PBE+D3(BJ) predicts that a nanosheet of Bi1 I1 Te1 (space group P3m1) (3L) has a cleavage energy of 0.34 J/m^2.
PBE+D3(BJ) gives a nanosheet of Pd1 S5 Se1 Ta2 (space group Cm) (2L) a cleavage energy of 0.55 J/m^2.
DFT (LDA) gives a nanosheet of Cd1 O4 Sn3 (space group Amm2) (2L) a cleavage energy of 0.63 J/m^2.
MACE-MPA-0+D3(BJ) (machine-learned potential) gives a nanosheet of S1 Se1 Si1 (space group P3m1) (3L) a cleavage energy of 0.38 J/m^2.
DFT (LDA) predicts that a nanosheet of O2 Pb1 Sn1 (space group P4mm) (2L) has a cleavage energy of 0.73 J/m^2.
PBE+D3(BJ) predicts that a sheet of NbS2 (space group P63/mmc) (1 layer) has a cleavage energy of 0.59 J/m^2.
DFT (LDA) gives a nanosheet of sudovikovite (PtSe2) (2L) a cleavage energy of 0.41 J/m^2.
PET-OMat-S+D3(BJ) (machine-learned potential) gives a sheet of AgAlCl4 (space group C2/m) (4 layers) a cleavage energy of 0.23 J/m^2.
PBE+D3(BJ) gives a nanosheet of S2 V1 (space group P-3m1) (layer count 1) a cleavage energy of 0.63 J/m^2.
PBE+D3(BJ) predicts that a nanosheet of 1T-HfS2 (2L) has a cleavage energy of 0.41 J/m^2.
vdW-DF-C09 gives a nanosheet of ordered W0.5Mo0.5O3 (space group Pm) (2L) a cleavage energy of 0.57 J/m^2.
PBE+D3(BJ) predicts that a nanosheet of Bi2 In1 Sb3 Te9 (space group Cm) (layer count 1) has a cleavage energy of 0.46 J/m^2.
PBE+D3(BJ) predicts that a sheet of ZrV2O6H2 (space group P-3m1) (2 layers) has a cleavage energy of 0.27 J/m^2.
PBE+D3(BJ) predicts that a nanosheet of ordered BiBr1.5I1.5 (space group Cm) (layer count 1) has a cleavage energy of 0.18 J/m^2.
PBE+D3(BJ) predicts that a nanosheet of Se4 Sn1 Zr1 (space group P2/m) (layer count 1) has a cleavage energy of 0.39 J/m^2.
PBE+D3(BJ) predicts that a sheet of W2SSe3 (space group P2/m) (1 layer) has a cleavage energy of 0.57 J/m^2.
MACE-MPA-0+D3(BJ) (machine-learned potential) gives a nanosheet of ordered Hf0.5Zr0.25Ti0.25NBr (space group Fmm2) (2L) a cleavage energy of 0.22 J/m^2.
PBE+D3(BJ) gives a nanosheet of Mo1 S1 Te1 (space group R3m) (2L) a cleavage energy of 0.79 J/m^2.
PBE+D3(BJ) gives a sheet of Hf2ZrSe4Te2 (space group C2/m) (2 layers) a cleavage energy of 0.46 J/m^2.
DFT (LDA) gives a nanosheet of monoclinic GeAs (layer count 1) a cleavage energy of 0.42 J/m^2.
PBE+D3(BJ) gives a sheet of SnSSe (space group P3m1) (3 layers) a cleavage energy of 0.35 J/m^2.
PBE+D4 predicts that a nanosheet of In1 Se1 (space group R3m) (3L) has a cleavage energy of 0.32 J/m^2.
r²SCAN+rVV10 gives a nanosheet of 1T-CrTe2 (3L) a cleavage energy of 0.51 J/m^2.
PET-MAD-S 1.6+D3(BJ) (machine-learned potential) gives a nanosheet of ordered WS1.5Se0.5 (space group Pm) (2L) a cleavage energy of 0.52 J/m^2.
rev-vdW-DF2 gives a nanosheet of Hf2 S1 Se5 Zr1 (space group Cm) (2L) a cleavage energy of 0.32 J/m^2.
PET-MAD-S 1.6+D3(BJ) (machine-learned potential) predicts that a nanosheet of In1 Sb1 Se1 Te2 (space group R3m) (2L) has a cleavage energy of 0.39 J/m^2.
PET-OMat-S+D3(BJ) (machine-learned potential) gives a nanosheet of S1 Se1 W1 (space group Cm) (layer count 1) a cleavage energy of 0.52 J/m^2.
PBE+D3(BJ) predicts that a nanosheet of Hf3 S4 Se2 (space group C2/m) (layer count 1) has a cleavage energy of 0.40 J/m^2.
PBE+D3(BJ) predicts that a nanosheet of 4Hb-TaSe2 (space group P6_3/mmc) (4L) has a cleavage energy of 0.62 J/m^2.
PBEsol+D3(BJ) predicts that a nanosheet of 4H-SnS2 (space group P6_3mc) (layer count 1) has a cleavage energy of 0.61 J/m^2.
PBE+D3(BJ) gives a nanosheet of Nb1 S4 Sc1 (space group P2/m) (2L) a cleavage energy of 0.51 J/m^2.
rev-vdW-DF2 gives a nanosheet of alpha-SnSe (space group Pnma) (4L) a cleavage energy of 0.46 J/m^2.